Simulation summary

r2SCAN+rVV10 run on CaBiO(PO4) (P-1), interstitial Li finished: Li binding energy (one added atom) = -0.12 eV, intercalation voltage for one added Li atom = -0.12 V, partial atomic volume of a single added Li atom = 20.6 Å³, change in total magnetic moment of the cell on adding one Li atom = 1 μ_B